DFT results

Mo2Ti2Si3Ge (space group Pm) by PBEsol -> shortest Ge–X distance (X in the first shell) 2.594 Å, d_max from Ge to its first coordination shell 3.037 Å
3C-SiC (space group F-43m), +2% biaxial strain in the (001) plane by PBE -> crystal density 3.075 g/cm3, mean nearest-neighbour distance 1.916 Å, shortest Si–X distance (X in the first shell) 1.916 Å, d_max from Si to its first coordination shell 1.916 Å, (001) out-of-plane strain -1.375 % [measured: unstrained SiC (β, cubic, F-43m): density = 3.21 g/cm³ (theoretical)]